Relaxed structures from a DFT study of these cases:
- bis(N,N'-diisopropylacetamidinato)cobalt adsorbed on bare Cu(111)
- the reaction Co(iPr-amd)2 → C16H33CoN4* + H* (by C-H scission; Co(iPr-amd)2 = bis(N,N'-diisopropylacetamidinato)cobalt) on bare Cu(111)

They can include metastable forms and reference structures, such as a clean host or a free molecule. Learned potentials proposed many of the starting structures, and made any amorphous part.

A slab (C16CoCu108H34N4, net moment 2.4 μB), relaxed in r2SCAN+rVV10 with the first 54 atoms held:
163
Lattice="13.0813 0 0 -6.5407 11.3288 0 0 0 30" pbc="T T F"
Cu 2.907 0 6
Cu 7.267 0 6
Cu 11.628 0 6
Cu 0.727 1.259 6
Cu 5.087 1.259 6
Cu 9.448 1.259 6
Cu -1.454 2.518 6
Cu 2.907 2.518 6
Cu 7.267 2.518 6
Cu 0.727 3.776 6
Cu 5.087 3.776 6
Cu 9.448 3.776 6
Cu -1.454 5.035 6
Cu 2.907 5.035 6
Cu 7.267 5.035 6
Cu -3.634 6.294 6
Cu 0.727 6.294 6
Cu 5.087 6.294 6
Cu -1.454 7.552 6
Cu 2.907 7.552 6
Cu 7.267 7.552 6
Cu -3.634 8.811 6
Cu 0.727 8.811 6
Cu 5.087 8.811 6
Cu -5.814 10.07 6
Cu -1.454 10.07 6
Cu 2.907 10.07 6
Cu 1.454 0 8.056
Cu 5.814 0 8.056
Cu 10.174 0 8.056
Cu -0.727 1.259 8.056
Cu 3.634 1.259 8.056
Cu 7.994 1.259 8.056
Cu 1.454 2.518 8.056
Cu 5.814 2.518 8.056
Cu 10.174 2.518 8.056
Cu -0.727 3.776 8.056
Cu 3.634 3.776 8.056
Cu 7.994 3.776 8.056
Cu -2.907 5.035 8.056
Cu 1.454 5.035 8.056
Cu 5.814 5.035 8.056
Cu -0.727 6.294 8.056
Cu 3.634 6.294 8.056
Cu 7.994 6.294 8.056
Cu -2.907 7.552 8.056
Cu 1.454 7.552 8.056
Cu 5.814 7.552 8.056
Cu -5.087 8.811 8.056
Cu -0.727 8.811 8.056
Cu 3.634 8.811 8.056
Cu -2.907 10.07 8.056
Cu 1.454 10.07 8.056
Cu 5.814 10.07 8.056
Cu 4.358 0.006 10.082
Cu 2.179 1.263 10.089
Cu 6.547 1.264 10.087
Cu 10.901 1.262 10.094
Cu 0 2.52 10.09
Cu 4.361 2.522 10.091
Cu 8.726 2.519 10.093
Cu 2.188 3.798 10.131
Cu 6.54 3.778 10.091
Cu -0.024 5.036 10.117
Cu 8.719 5.03 10.09
Cu -2.168 6.269 10.148
Cu 2.19 6.273 10.134
Cu 6.536 6.287 10.093
Cu 0 7.549 10.091
Cu 4.358 7.546 10.097
Cu 8.722 7.545 10.09
Cu -2.184 8.807 10.088
Cu 2.183 8.806 10.09
Cu 6.539 8.801 10.092
Cu -4.368 10.068 10.083
Cu -0.002 10.077 10.085
Cu 4.36 10.065 10.086
Cu 2.181 11.327 10.091
Cu 6.534 11.319 10.086
Cu -2.162 3.798 10.156
Cu 4.325 5.032 10.15
Cu 7.273 0.01 12.123
Cu 0.722 1.235 12.094
Cu 5.103 1.25 12.111
Cu 9.444 1.258 12.13
Cu 2.915 2.491 12.105
Cu 7.267 2.516 12.136
Cu 11.624 2.486 12.133
Cu 0.712 3.75 12.1
Cu 5.103 3.773 12.121
Cu 9.432 3.776 12.125
Cu 7.261 5.032 12.136
Cu 0.716 6.315 12.101
Cu 5.089 6.296 12.124
Cu 9.42 6.284 12.12
Cu 7.261 7.547 12.136
Cu -1.462 7.578 12.11
Cu 2.91 7.574 12.126
Cu -3.654 8.809 12.109
Cu 0.73 8.831 12.095
Cu 5.087 8.811 12.129
Cu -1.456 10.088 12.108
Cu 2.916 10.081 12.123
Cu 7.261 10.055 12.122
Cu -3.633 11.304 12.108
Cu 5.075 11.313 12.123
Cu -1.451 5.044 12.445
Cu 2.888 5.022 12.44
H 3.551 2.454 14.032
H -2.114 7.617 14.029
Co 0.718 5.037 14.229
H 0.592 0.589 14.331
H 0.836 9.485 14.331
H 9.435 4.087 14.648
N -1.174 4.987 14.619
N 2.614 5.09 14.609
H 5.088 5.989 14.637
H 1.892 2.512 14.727
H -0.458 7.57 14.729
C 2.953 2.648 14.94
C -1.519 7.429 14.94
H 3.254 9.02 14.946
H 11.263 1.061 14.966
C -1.567 3.698 15.028
C 3.008 6.38 15.016
N -0.643 2.808 15.127
N 2.084 7.27 15.115
H 9.776 2.432 15.169
H 4.746 7.646 15.151
C 10.05 3.476 15.315
C 4.472 6.602 15.302
C 0.209 0.522 15.356
C 1.229 9.554 15.353
C 3.225 4.036 15.466
H 4.311 4.183 15.489
H -2.872 5.894 15.498
C -1.787 6.043 15.472
H 1.52 10.594 15.518
H 6.457 10.812 15.526
C 12.104 1.448 15.566
C 2.419 8.631 15.553
H 3.262 1.891 15.664
H -1.835 8.189 15.659
H 1.025 0.773 16.037
H 0.42 9.302 16.042
H 9.8 3.753 16.342
H 4.722 6.329 16.33
H 1.597 3.924 16.878
C 2.667 4.158 16.887
C -1.224 5.929 16.892
H -0.156 6.166 16.879
C 11.726 1.425 17.048
C 2.809 8.657 17.033
H 3.724 8.105 17.24
H 10.817 1.985 17.262
H -1.342 4.921 17.298
H 2.789 5.166 17.289
H 11.576 0.394 17.378
H 2.953 9.689 17.361
H -0.541 1.854 17.637
H 3.167 3.456 17.558
H -1.725 6.631 17.562
H 2.003 8.222 17.629

A slab (C16CoCu108H34N4, net moment 2.6 μB), relaxed in r2SCAN+rVV10 with the first 54 atoms held:
163
Lattice="13.0813 0 0 -6.5407 11.3288 0 0 0 30" pbc="T T F"
Cu 2.907 0 6
Cu 7.267 0 6
Cu 11.628 0 6
Cu 0.727 1.259 6
Cu 5.087 1.259 6
Cu 9.448 1.259 6
Cu -1.454 2.518 6
Cu 2.907 2.518 6
Cu 7.267 2.518 6
Cu 0.727 3.776 6
Cu 5.087 3.776 6
Cu 9.448 3.776 6
Cu -1.454 5.035 6
Cu 2.907 5.035 6
Cu 7.267 5.035 6
Cu -3.634 6.294 6
Cu 0.727 6.294 6
Cu 5.087 6.294 6
Cu -1.454 7.552 6
Cu 2.907 7.552 6
Cu 7.267 7.552 6
Cu -3.634 8.811 6
Cu 0.727 8.811 6
Cu 5.087 8.811 6
Cu -5.814 10.07 6
Cu -1.454 10.07 6
Cu 2.907 10.07 6
Cu 1.454 0 8.056
Cu 5.814 0 8.056
Cu 10.174 0 8.056
Cu -0.727 1.259 8.056
Cu 3.634 1.259 8.056
Cu 7.994 1.259 8.056
Cu 1.454 2.518 8.056
Cu 5.814 2.518 8.056
Cu 10.174 2.518 8.056
Cu -0.727 3.776 8.056
Cu 3.634 3.776 8.056
Cu 7.994 3.776 8.056
Cu -2.907 5.035 8.056
Cu 1.454 5.035 8.056
Cu 5.814 5.035 8.056
Cu -0.727 6.294 8.056
Cu 3.634 6.294 8.056
Cu 7.994 6.294 8.056
Cu -2.907 7.552 8.056
Cu 1.454 7.552 8.056
Cu 5.814 7.552 8.056
Cu -5.087 8.811 8.056
Cu -0.727 8.811 8.056
Cu 3.634 8.811 8.056
Cu -2.907 10.07 8.056
Cu 1.454 10.07 8.056
Cu 5.814 10.07 8.056
Cu -0.003 0.013 10.101
Cu 2.173 1.27 10.103
Cu 6.538 1.251 10.098
Cu 10.895 1.257 10.086
Cu 0.001 2.526 10.078
Cu 4.361 2.515 10.1
Cu 8.721 2.514 10.106
Cu -2.183 3.784 10.078
Cu 2.178 3.774 10.091
Cu 6.54 3.768 10.099
Cu 4.362 5.033 10.093
Cu 8.723 5.018 10.09
Cu 0.007 5.063 10.134
Cu -2.168 6.308 10.123
Cu 2.156 6.288 10.117
Cu 6.551 6.285 10.091
Cu 4.379 7.549 10.07
Cu 8.721 7.55 10.083
Cu -2.175 8.801 10.111
Cu 2.156 8.805 10.111
Cu 6.55 8.816 10.089
Cu 0.008 10.037 10.146
Cu -4.365 10.087 10.082
Cu 4.359 10.066 10.09
Cu -2.179 11.326 10.097
Cu 2.173 11.327 10.091
Cu -0.007 7.547 10.172
Cu 2.995 7.541 12.035
Cu 2.892 0.016 12.129
Cu 11.622 0.001 12.134
Cu 5.085 1.261 12.146
Cu 9.438 1.251 12.133
Cu 2.912 2.519 12.139
Cu 7.266 2.507 12.143
Cu 11.611 2.495 12.094
Cu 0.744 3.787 12.142
Cu 5.092 3.765 12.144
Cu -1.468 5.014 12.15
Cu 2.93 5.014 12.119
Cu 7.264 5.012 12.142
Cu 5.114 6.273 12.125
Cu 9.394 6.263 12.088
Cu 7.247 7.549 12.125
Cu -3.706 8.843 12.075
Cu 5.109 8.823 12.122
Cu -1.476 10.1 12.133
Cu 2.919 10.084 12.106
Cu 7.249 10.093 12.135
Cu 0.726 11.323 12.142
Cu 0.71 1.286 12.157
Cu 9.454 3.763 12.161
Cu -1.53 7.572 12.206
Cu 0.731 6.285 12.307
Cu 0.741 8.795 12.283
H 2.844 7.599 13.877
N 0.797 7.634 14.041
H -3.514 7.842 14.008
Co -0.75 3.62 14.086
N -1.494 7.708 14.162
H 10.07 0.851 14.746
C 2.117 7.637 14.718
H 2.287 9.786 14.71
H 1.422 0.736 14.772
C -0.341 7.603 14.782
C -2.796 7.799 14.849
H -2.725 9.952 14.929
H 2.266 3.1 15.026
H 9.304 3.244 15
H 2.022 5.504 15.07
H -2.964 5.655 15.079
C 2.459 8.956 15.403
H 3.005 0.921 15.525
H 8.472 1.086 15.456
H 3.555 6.257 15.52
C 2.47 6.39 15.528
C 9.542 1.235 15.625
N 0.335 3.058 15.62
N 11.222 3.111 15.619
C -3.223 6.561 15.633
C -2.999 9.121 15.585
C 1.937 1.109 15.663
H 3.518 8.959 15.674
C 1.706 2.611 15.835
C 9.83 2.725 15.813
H 8.773 6.578 15.759
H -4.055 9.233 15.841
C -0.776 2.568 16.181
C -0.286 7.352 16.265
H 1.878 9.148 16.306
H -0.252 6.27 16.427
H 1.604 0.529 16.526
H 9.831 0.637 16.491
H -2.418 9.206 16.505
H 2.151 6.442 16.568
H -2.772 6.494 16.623
H 12.265 0.514 16.735
H 0.59 7.787 16.729
H -1.165 7.737 16.765
H 8.168 3.103 17.136
C 9.249 3.256 17.124
C -0.803 1.491 17.224
H 3.365 2.943 17.177
C 2.287 3.123 17.153
H 9.447 4.323 17.227
H 2.115 4.194 17.258
H 11.388 1.571 17.842
H 0.078 1.538 17.859
H 1.849 2.621 18.018
H 9.667 2.746 17.995

A slab (C16CoCu108H34N4, net moment 2.4 μB), relaxed in r2SCAN+rVV10 with the first 54 atoms held:
163
Lattice="13.0813 0 0 -6.5407 11.3288 0 0 0 30" pbc="T T F"
Cu 2.907 0 6
Cu 7.267 0 6
Cu 11.628 0 6
Cu 0.727 1.259 6
Cu 5.087 1.259 6
Cu 9.448 1.259 6
Cu -1.454 2.518 6
Cu 2.907 2.518 6
Cu 7.267 2.518 6
Cu 0.727 3.776 6
Cu 5.087 3.776 6
Cu 9.448 3.776 6
Cu -1.454 5.035 6
Cu 2.907 5.035 6
Cu 7.267 5.035 6
Cu -3.634 6.294 6
Cu 0.727 6.294 6
Cu 5.087 6.294 6
Cu -1.454 7.552 6
Cu 2.907 7.552 6
Cu 7.267 7.552 6
Cu -3.634 8.811 6
Cu 0.727 8.811 6
Cu 5.087 8.811 6
Cu -5.814 10.07 6
Cu -1.454 10.07 6
Cu 2.907 10.07 6
Cu 1.454 0 8.056
Cu 5.814 0 8.056
Cu 10.174 0 8.056
Cu -0.727 1.259 8.056
Cu 3.634 1.259 8.056
Cu 7.994 1.259 8.056
Cu 1.454 2.518 8.056
Cu 5.814 2.518 8.056
Cu 10.174 2.518 8.056
Cu -0.727 3.776 8.056
Cu 3.634 3.776 8.056
Cu 7.994 3.776 8.056
Cu -2.907 5.035 8.056
Cu 1.454 5.035 8.056
Cu 5.814 5.035 8.056
Cu -0.727 6.294 8.056
Cu 3.634 6.294 8.056
Cu 7.994 6.294 8.056
Cu -2.907 7.552 8.056
Cu 1.454 7.552 8.056
Cu 5.814 7.552 8.056
Cu -5.087 8.811 8.056
Cu -0.727 8.811 8.056
Cu 3.634 8.811 8.056
Cu -2.907 10.07 8.056
Cu 1.454 10.07 8.056
Cu 5.814 10.07 8.056
Cu 2.177 1.259 10.091
Cu 6.54 1.259 10.091
Cu 10.899 1.253 10.089
Cu 0.01 2.522 10.087
Cu 4.36 2.517 10.096
Cu 8.732 2.532 10.112
Cu -2.175 3.778 10.095
Cu 2.191 3.796 10.137
Cu 6.54 3.777 10.091
Cu -0.018 5.034 10.108
Cu 4.328 5.034 10.144
Cu 8.722 5.036 10.082
Cu -2.179 6.288 10.098
Cu 2.188 6.272 10.144
Cu 6.54 6.293 10.091
Cu 0.006 7.544 10.095
Cu 8.729 7.536 10.118
Cu 4.358 7.553 10.095
Cu -2.184 8.809 10.092
Cu 2.178 8.807 10.093
Cu 6.54 8.808 10.094
Cu -4.366 10.068 10.095
Cu -0.005 10.073 10.093
Cu 4.36 10.069 10.093
Cu -2.185 11.327 10.092
Cu 2.176 11.326 10.09
Cu 6.538 11.323 10.096
Cu 7.268 0.006 12.127
Cu 0.726 1.246 12.121
Cu 5.09 1.248 12.126
Cu 9.448 1.255 12.126
Cu 2.904 2.489 12.119
Cu 7.275 2.512 12.128
Cu 11.636 2.484 12.096
Cu 0.707 3.76 12.134
Cu 5.091 3.758 12.112
Cu 7.25 5.037 12.112
Cu 0.702 6.299 12.147
Cu 5.092 6.309 12.11
Cu -1.453 7.578 12.112
Cu 2.906 7.576 12.119
Cu 7.269 7.554 12.139
Cu -3.637 8.808 12.139
Cu 0.726 8.822 12.109
Cu 5.089 8.817 12.134
Cu -1.46 10.076 12.13
Cu 2.914 10.082 12.13
Cu 7.265 10.064 12.139
Cu -3.635 11.314 12.13
Cu 5.089 11.317 12.14
Cu 9.445 3.777 12.168
Cu -1.441 5.03 12.22
Cu 9.445 6.295 12.183
Cu 2.909 5.022 12.434
H 10.143 5.032 13.114
H 5.361 3.943 14.229
Co 0.926 4.988 14.278
H 0.525 9.109 14.348
H 2.096 0.992 14.546
N 2.858 5.075 14.571
H 5.204 6.297 14.63
H 11.03 1.623 14.713
H 10.191 3.167 14.818
H 2.994 3.06 14.864
H -0.609 7.093 14.883
H -2.382 7.208 14.95
C 3.1 6.367 15.047
H 3.009 8.991 14.983
H -0.323 0.679 15.077
C 4.972 3.741 15.237
N 2.059 7.121 15.163
H 4.641 7.864 15.215
C 10.906 2.522 15.326
C 3.459 3.938 15.324
N -0.739 4.613 15.326
C 4.519 6.787 15.325
C 0.936 9.303 15.346
H 1.129 10.376 15.412
C 1.762 0.684 15.541
H 5.209 2.7 15.467
C -0.843 3.192 15.493
C -1.484 6.883 15.494
N 0.28 2.614 15.648
C 2.215 8.519 15.585
H -4.732 10.923 15.577
C 0.345 1.163 15.808
C -1.608 5.443 15.81
H 5.523 4.377 15.932
H 9.421 4.942 16.056
H 0.17 9.045 16.079
H 2.454 1.093 16.281
H 10.48 2.206 16.281
H 4.818 6.512 16.34
H -1.444 7.471 16.415
C -2.768 5.076 16.679
C 3.037 3.995 16.792
H 1.952 4.022 16.884
C 2.582 8.61 17.067
C -0.085 0.767 17.22
H 3.405 3.113 17.322
H 10.474 4.167 17.253
H 3.46 4.875 17.285
H 3.549 8.161 17.29
H 6.549 11.016 17.348
H 11.964 1.046 17.433
H -2.981 5.899 17.361
H 2.611 9.656 17.382
H 1.822 8.096 17.662
H 0.561 1.258 17.953

A slab (C16CoCu108H34N4, net moment 2.6 μB), relaxed in r2SCAN+rVV10 with the first 54 atoms held:
163
Lattice="13.0813 0 0 -6.5407 11.3288 0 0 0 30" pbc="T T F"
Cu 2.907 0 6
Cu 7.267 0 6
Cu 11.628 0 6
Cu 0.727 1.259 6
Cu 5.087 1.259 6
Cu 9.448 1.259 6
Cu -1.454 2.518 6
Cu 2.907 2.518 6
Cu 7.267 2.518 6
Cu 0.727 3.776 6
Cu 5.087 3.776 6
Cu 9.448 3.776 6
Cu -1.454 5.035 6
Cu 2.907 5.035 6
Cu 7.267 5.035 6
Cu -3.634 6.294 6
Cu 0.727 6.294 6
Cu 5.087 6.294 6
Cu -1.454 7.552 6
Cu 2.907 7.552 6
Cu 7.267 7.552 6
Cu -3.634 8.811 6
Cu 0.727 8.811 6
Cu 5.087 8.811 6
Cu -5.814 10.07 6
Cu -1.454 10.07 6
Cu 2.907 10.07 6
Cu 1.454 0 8.056
Cu 5.814 0 8.056
Cu 10.174 0 8.056
Cu -0.727 1.259 8.056
Cu 3.634 1.259 8.056
Cu 7.994 1.259 8.056
Cu 1.454 2.518 8.056
Cu 5.814 2.518 8.056
Cu 10.174 2.518 8.056
Cu -0.727 3.776 8.056
Cu 3.634 3.776 8.056
Cu 7.994 3.776 8.056
Cu -2.907 5.035 8.056
Cu 1.454 5.035 8.056
Cu 5.814 5.035 8.056
Cu -0.727 6.294 8.056
Cu 3.634 6.294 8.056
Cu 7.994 6.294 8.056
Cu -2.907 7.552 8.056
Cu 1.454 7.552 8.056
Cu 5.814 7.552 8.056
Cu -5.087 8.811 8.056
Cu -0.727 8.811 8.056
Cu 3.634 8.811 8.056
Cu -2.907 10.07 8.056
Cu 1.454 10.07 8.056
Cu 5.814 10.07 8.056
Cu -0.003 0.011 10.089
Cu 8.716 0.005 10.093
Cu 2.182 1.266 10.088
Cu 6.537 1.251 10.095
Cu 10.897 1.259 10.087
Cu -0.001 2.523 10.093
Cu 4.358 2.508 10.098
Cu 8.719 2.519 10.096
Cu -2.178 3.787 10.077
Cu 2.167 3.771 10.106
Cu 6.539 3.768 10.099
Cu -0.001 5.038 10.093
Cu 4.357 5.025 10.094
Cu 8.726 5.027 10.089
Cu -2.161 6.335 10.135
Cu 2.175 6.29 10.094
Cu 6.54 6.284 10.083
Cu 4.366 7.549 10.082
Cu 8.72 7.532 10.073
Cu -2.166 8.812 10.126
Cu 2.154 8.809 10.131
Cu 6.549 8.81 10.083
Cu -4.363 10.084 10.071
Cu 4.362 10.067 10.084
Cu -2.159 11.298 10.137
Cu -0.003 7.57 10.179
Cu 0 10.044 10.177
Cu -3.73 8.806 12.017
Cu 2.881 0.018 12.106
Cu 7.28 0.029 12.13
Cu 11.637 0.007 12.125
Cu 0.725 1.261 12.131
Cu 5.087 1.257 12.146
Cu 9.456 1.28 12.145
Cu 2.9 2.514 12.14
Cu 7.26 2.517 12.137
Cu 11.634 2.497 12.114
Cu 5.083 3.761 12.14
Cu 9.446 3.775 12.131
Cu 2.909 5.006 12.125
Cu 7.263 5.024 12.122
Cu -1.445 5.076 12.124
Cu 0.741 6.263 12.135
Cu 5.101 6.263 12.117
Cu 9.432 6.272 12.131
Cu 2.955 7.514 12.088
Cu 7.24 7.531 12.117
Cu 5.104 8.809 12.105
Cu 2.945 10.103 12.091
Cu 7.239 10.082 12.117
Cu 0.698 3.771 12.178
Cu -1.466 7.586 12.311
Cu 0.827 8.792 12.333
Cu -1.484 10.068 12.27
H -3.613 8.585 13.85
Co -2.057 3.788 14.048
N -1.595 8.906 14.043
H 3.394 7.814 14.075
N 0.7 8.79 14.323
H 3.126 10.271 14.285
H 7.871 3.128 14.569
C -2.936 8.861 14.687
H -3.053 11.039 14.716
C -0.497 9.011 14.831
H 1.122 4.168 14.864
H 7.671 5.539 14.922
H 2.272 6.695 14.891
C 2.798 7.645 14.989
H -4.585 10.216 14.998
H -2.772 6.763 15.185
C 1.848 8.802 15.247
C 2.587 10.133 15.235
C -3.513 10.182 15.216
H 1.904 10.978 15.34
N 9.595 3.722 15.44
C 8.162 3.531 15.553
C -3.122 7.691 15.647
H 0.902 2.639 15.714
H 6.322 4.662 15.652
C 7.398 4.842 15.719
H 0.022 6.289 15.75
H 3.527 7.566 15.801
C 1.031 3.714 15.857
N -1.372 4.004 15.869
H -4.187 7.578 15.866
H 3.335 10.173 16.032
H 1.469 8.639 16.258
C -0.631 9.438 16.276
H -3.405 10.309 16.295
H 6.719 2.169 16.389
H 1.962 3.891 16.399
C 10.483 3.951 16.396
H 8.392 1.607 16.521
H -1.613 9.831 16.486
H 0.097 10.22 16.497
C 7.746 2.484 16.587
C -0.158 4.315 16.594
H -2.599 7.83 16.594
H 7.61 5.317 16.681
C 0.011 5.828 16.743
H -0.442 8.606 16.957
H 0.947 6.073 17.254
H -0.817 6.264 17.305
H 7.785 2.867 17.608
H -0.207 3.862 17.596
C 10.188 4.115 17.859
H 9.229 4.606 18.008
H 10.142 3.138 18.345
H -2.118 4.7 18.351
